First-principles data

* CdSnGeZnO₄ in Pm: SCAN+rVV10 (remark: doubtful: the cell and its end members may not have kept one structure) E_mix (ref. CdSn₂ZnO₄ and CdGe₂ZnO₄, both Pm) 29.29 meV/atom